Task: estimate the r2SCAN result for neutral Vac_Sb (next to 1 Au, 1 Co and 2 Sb) in Co3AuSb12 (No. 148) (32-atom cell, from the pure elements).
Answer: formation energy 1.56 eV

Q: What does AM05 give for neutral Si_i in ordered Ge2.75Si0.25C (No. 6) (48-atom cell, from the pure elements) (remark: doubtful: it includes the strain energy of another functional's geometry)?
A: The formation energy is 2.72 eV.

Q: What does r2SCAN give for neutral Vac_S (site 2 of 5) in Ti2Pt3S5Se5 (No. 156) (45-atom cell, from the pure elements) (remark: doubtful: it includes the strain energy of another functional's geometry)?
A: The formation energy is 1.73 eV.

Task: estimate the SOGGA11 result for neutral Vac_S (site 2 of 5) in ordered Cd0.4Zn0.6S (No. 8) (30-atom cell, from the pure elements) (remark: doubtful: it includes the strain energy of another functional's geometry).
Answer: formation energy 2.41 eV

Task: estimate the MACE-MPA-0 (machine-learned potential) result for neutral Pb_i in PbSnSSe (No. 10) (32-atom cell, from the pure elements).
Answer: formation energy 1.85 eV

Task: estimate the PBEsol result for neutral Vac_Co (site 3 of 13) in Co13Pd (No. 8) (42-atom cell, Pd-rich).
Answer: formation energy 2.22 eV

Task: estimate the optB86b-vdW result for a neutral Cs vacancy (site 2 of 2) in Cs2GeSe4 (P-1) (28-atom cell, from the pure elements) (remark: doubtful: it includes the strain energy of another functional's geometry).
Answer: formation energy 3.84 eV

Task: estimate the r2SCAN+D3(BJ) result for neutral Vac_Si (next to 4 Mo, 1 Nb and 5 Si) in NbMo2Si6 (No. 21) (36-atom cell, from the pure elements).
Answer: formation energy 2.15 eV

Task: estimate the HSE06 result for neutral Si_Rh (next to 6 Rh, 2 Si and 4 Ti) in Ti2Rh5Si (No. 55) (32-atom cell, from the pure elements) (remark: doubtful: it includes the strain energy of another functional's geometry).
Answer: formation energy 1.08 eV

Q: What does LDA give for neutral Vac_Rb in RbBe4As3 (No. 123) (32-atom cell, from the pure elements) (remark: doubtful: it includes the strain energy of another functional's geometry)?
A: The formation energy is 2.15 eV.

Task: estimate the LDA result for neutral Vac_Mg (next to 4 S) in MgZn2S2Se (No. 156) (48-atom cell, from the pure elements) (remark: doubtful: it includes the strain energy of another functional's geometry).
Answer: formation energy 5.88 eV

Task: estimate the MS0 result for neutral Va_Ru in V3Ru (No. 225) (32-atom cell, Ru-rich) (remark: doubtful: it includes the strain energy of another functional's geometry).
Answer: formation energy 4.90 eV

Q: What does r2SCAN give for neutral Ge_Pd in Ca3PdGa3Ge2 (No. 157) (54-atom cell, from the pure elements)?
A: The formation energy is 0.89 eV.

Q: What does HSE06 give for neutral Co_Pd in TiCoPdGa (No. 119) (32-atom cell, from the pure elements) (remark: doubtful: it includes the strain energy of another functional's geometry)?
A: The formation energy is 0.94 eV.

Task: estimate the HSE06 result for neutral Sn_Si (3-fold site) in GeSi2C2Sn (No. 186) (36-atom cell, from the pure elements) (remark: doubtful: it includes the strain energy of another functional's geometry).
Answer: formation energy -0.21 eV

Q: What does PBEsol give for neutral Au_Ag in Au4AgCu2 (No. 55) (28-atom cell, from the pure elements)?
A: The formation energy is -0.04 eV.

Q: What does PBEsol give for neutral Vac_Au in Pt3Au (No. 166) (36-atom cell, Pt-rich) (remark: doubtful: it relaxed to a cell whose proportions differ from the given one's by over 8%)?
A: The formation energy is 0.75 eV.

Task: estimate the GAM result for neutral Vac_Pt (next to 4 Au and 8 Pt) in Pt6AuGa (No. 123) (32-atom cell, from the pure elements) (remark: doubtful: it includes the strain energy of another functional's geometry).
Answer: formation energy 1.12 eV

Q: What does r2SCAN give for neutral Vac_O (site 2 of 4) in AsNbO4 (No. 7) (24-atom cell, from the pure elements)?
A: The formation energy is 4.63 eV.

Task: estimate the PBEsol result for a neutral Hg vacancy in Hg2SiTe4 (I-42m) (35-atom cell, from the pure elements) (remark: doubtful).
Answer: formation energy 1.42 eV

Q: What does PBEsol give for neutral Vac_Ge in BaPd3Ge (No. 74) (30-atom cell, from the pure elements)?
A: The formation energy is 2.77 eV.

Q: What does PET-MAD-S 1.6 (machine-learned potential) give for neutral Vac_Zr in ZrCuGa (No. 216) (48-atom cell, from the pure elements)?
A: The formation energy is 2.09 eV.

Task: estimate the HSE06 result for neutral Co_Cr in V4CrCo (No. 123) (24-atom cell, from the pure elements) (remark: doubtful: it includes the strain energy of another functional's geometry).
Answer: formation energy -0.42 eV

Q: What does r2SCAN give for neutral Vac_Zr in ZrNbW4 (No. 216) (24-atom cell, from the pure elements)?
A: The formation energy is 5.67 eV.